DFT results

When the reaction O-InEt2* + O3 → O-InEt(OOOEt)* (oxidant's insertion; following O-H* + InEt3 → O-InEt2* + C2H6; the grafted In is bonded to one O and one OH of the surface) on α-cristobalite SiO2(101) with 4.9 single silanols per nm² (1.63 nm² cell) is calculated with rev-vdW-DF2//r2SCAN+rVV10 (remark: not checked against measurements; an electron probably moves on adsorption; the surface has already gained unpaired spins), the adsorption energy before reaction (negative if bound) is -0.72 eV.